## CsRbGa2S4 (C2/c)
r²SCAN results
formation energy per atom: -1.3 eV/atom

## SrO2 (I4/mmm)
MS2 results
formation energy per atom: -2.0 eV/atom
measured: formation enthalpy = -633.4 kJ/mol (298 K)

## ZrHf2N (Cmmm)
r²SCAN results
formation energy per atom: -1.1 eV/atom

## monoclinic As2Te3
r²SCAN+rVV10 results
formation energy per atom: 0.0 eV/atom
measured: formation enthalpy = -9 kcal/mol (298 K)

## Ni11Zn2O13 (Immm)
r²SCAN+U results
formation energy per atom: -1.3 eV/atom

## 2H-TaNaS2
r²SCAN results
formation energy per atom: -1.4 eV/atom

## AlFeTh (P-62m)
r²SCAN results
formation energy per atom: -0.2 eV/atom

## Th2La4Cs2Ge5Se7 (P1)
r²SCAN results
formation energy per atom: -1.5 eV/atom

## Nb3Ge2 (P4/mbm)
r²SCAN results
formation energy per atom: -0.5 eV/atom

## L10 GaFeNi2 (I4/mmm)
r²SCAN results
formation energy per atom: -0.2 eV/atom

## Sr2MgO2Br2 (I4/mmm)
r²SCAN+rVV10 results
formation energy per atom: -2.8 eV/atom

## ordered Ga1.5Al0.5O3 (I41/amd)
HSE results
formation energy per atom: -2.2 eV/atom

## Ni3Pt5P3 (I41md)
r²SCAN results
formation energy per atom: -0.4 eV/atom

## W2Fe2GaSb (I-42d)
r²SCAN+rVV10 results
formation energy per atom: 0.2 eV/atom

## GdLiSi2N4 (I-4)
r²SCAN results
formation energy per atom: -1.4 eV/atom

## ZnBe2Se3 (Cc)
r²SCAN results
formation energy per atom: -0.9 eV/atom

## Au2Hf3Zr4N6 (R-3m)
r²SCAN results
formation energy per atom: -1.6 eV/atom

## Al4V (Cm)
r²SCAN results
formation energy per atom: -0.2 eV/atom

## In3Te2 (P-3m1), no spin
r²SCAN+rVV10 results
formation energy per atom: -0.2 eV/atom

## SnCa4As4 (P21)
r²SCAN results
formation energy per atom: -1.1 eV/atom

## Be6Pd6Ru24W12B12H (Pm), NSP calculation
r²SCAN results
formation energy per atom: -0.2 eV/atom

## TlPt3Pd5SrSi8 (Pm)
r²SCAN results
formation energy per atom: -0.6 eV/atom

## Nb2Sc2SrBa3O11 (P4/mmm)
r²SCAN results
formation energy per atom: -3.3 eV/atom

## MgLi2SiTe4 (I-4)
r²SCAN results
formation energy per atom: -0.8 eV/atom

## LaBO3 (Pnma)
HSE results
formation energy per atom: -3.2 eV/atom

## PdRb8I6 (Pm-3m)
r²SCAN+rVV10 results
formation energy per atom: -1.3 eV/atom

## Ta2Hf5C6O2 (R-3m)
r²SCAN results
formation energy per atom: -1.5 eV/atom

## VSbI2 (P-3m1)
r²SCAN+rVV10 results
formation energy per atom: -0.6 eV/atom

## BiBa2I (R-3m)
HSE results
formation energy per atom: -1.5 eV/atom

## Mo6CuLi11O24 (P1)
HSE results
formation energy per atom: -2.1 eV/atom

## La3Y2Al3O12 (Ia-3d)
HSE results
formation energy per atom: -3.5 eV/atom

## V2AlYbO8 (C2/m)
HSE results
formation energy per atom: -2.8 eV/atom